Simulation summary

r2SCAN+rVV10 run on Cs8In27Sb19 (R3) finished: ρ = 5.73 g/cm^3, E_compound − E_competing phases = -28 meV/atom, cohesive energy per atom = 2.78 eV atom⁻¹
r2SCAN+rVV10 run on Pb3Hf2S7 (Cmc2_1) finished: formation energy per atom = -1.20 eV atom⁻¹
Boltzmann equation in PET-MAD, on a structure that the potential relaxed and DFT didn't run on Cs2Hg2CdSnTe6 (C2/c), temperature: 300 finished: average phonon broadening relative to mode frequency at 300 K from the BTE with a machine-learning force field = 13.70 %
r2SCAN run on Na3Mg6Sc(PO4)6 (R-3c) finished: ρ = 3.36 g/cm^3, cohesive energy per atom = 5.43 eV atom⁻¹
DD-r2SCANH with spin-orbit coupling run on Cu2AuTaTe4 (P-42m) finished: calculated bandgap energy = 1.41 eV
HSE06+D3 run on LiBe5NOF12 (Cm) finished: mean atomic volume = 16.5 Å³/atom
G0W0@r2SCAN, with spin-orbit coupling where it matters, at 300 K run on V2O5 (Pmmn) finished: G0W0 electron density-of-states effective mass = 5.78 m_e
r2SCAN+rVV10 run on CdSnAsP (I2_12_12_1), (110)-oriented surface finished: surface formation energy = 0.75 J/m²
r2SCAN+rVV10 run on Sb2SeS2 (Pnma) finished: minimum directional electron effective mass = 0.17 m_e, maximum directional electron effective mass = 6.63 m_e, interband spacing to the next-higher band at the electron band edge = 0.06 eV, minimum interband spacing to the next-higher band over near-edge electron states = 0.00 eV, energy separation between the CBM and the opposite-spin conduction band edge = 0.00 eV, m_h* along the lightest direction = 0.64 m_e
HSE06 run on Chevrel-phase ThMo6S8 finished: calculated bandgap energy = 1.40 eV
r2SCAN run on Ta2V3Si (P6_3/mmc), (10-13)-oriented surface finished: surface formation energy = 2.87 J/m²
r2SCAN+U+rVV10 run on Ba2CuF6 (Cmce) (remark: the magnetic order is undecided) finished: net magnetization = 0.11 μB/atom
r2SCANh run on Li2Sn2TeSe2 (R-3m) finished: ion-clamped dielectric constant = 12.57, lowest Γ-point optical vibrational wavenumber = -12 cm^-1, highest Γ-point phonon frequency including LO–TO splitting = 366 cm^-1
r2SCAN run on LiCdTiNbO6 (Pc), (010) surface finished: surface formation energy = 0.91 J/m²
HSE06 run on chalcopyrite AgFeSe2, temperature: 300 finished: four-phonon scattering fraction for heat-carrying phonons at 300 K (BTE, HSE06) = 29.2 %, Λ_50 at 300 K (phonon BTE, HSE06) = 44.9 nm
G0W0 with spin-orbit coupling run on defect chalcopyrite zinc aluminum telluride finished: calculated bandgap energy = 2.74 eV
ensemble Monte Carlo (on r2SCAN's valleys corrected by HSE06) run on SrIn2P2 (P63/mmc) finished: average electron velocity over the first 50 nm at 100 kV/cm = 2.08 10⁷ cm/s, electron drift velocity v_d at E = 100 kV/cm = 0.76 10⁷ cm/s
r2SCAN run on Be3SiAs2Te2 (P-4m2) finished: bulk modulus B_0 = 71 GPa
r2SCAN run on Co4Ni4Cu (I4/mmm) finished: mean atomic volume = 10.7 Å³/atom
r2SCAN+D4 run on antimony telluroiodide (C2/m), (10-1)-oriented surface finished: surface formation energy = 0.18 J/m²
r2SCAN run on TiZn4 (I4/m), no spin finished: formation energy per atom = -0.03 eV atom⁻¹
r2SCAN run on LiMgGa (P4/nmm), (211) surface finished: surface formation energy = 0.65 J/m²
r2SCAN+U run on CsCoGe2O6 (P-31m) finished: net magnetization = 0.00 μB/atom
r2SCAN run on Cu3AlS4 (I-42m), (213) surface finished: surface formation energy = 0.64 J/m²